Calculated properties

Li3Ni5Si2 (R-3m) by r²SCAN => shear modulus μ 78 GPa, E 198 GPa
CdSbS2Cl (Pnma) by r²SCAN => shear modulus μ 18 GPa, E 46 GPa
LiGaO2 (lithium gallate) (Pna21) by r²SCAN => shear modulus μ 50 GPa, E 129 GPa
Nb2CoB2H (P4/mbm), without spin polarization by r²SCAN => shear modulus μ 143 GPa, E 365 GPa
V3Cr3BP2 (P-62m), without spin polarization by r²SCAN => shear modulus μ 148 GPa, E 373 GPa
VCrH (P4/nmm) by PBE => shear modulus μ 75 GPa, E 201 GPa
Cs2PdF4 (P4/mmm) by r²SCAN+rVV10 => shear modulus μ 11 GPa, E 28 GPa
CrH3TeO6 (R3) by r²SCAN => shear modulus μ 83.7 GPa, E 191 GPa